First-principles data

SrPt3P [No. 12], Pd dopant on a Pt site (Pd_Pt) (12-fold site), on 1 of 18 sublattice sites | BEEF-vdW | electronic density of states near the Fermi level (within about 0.4 eV): 0.384 states/eV per atom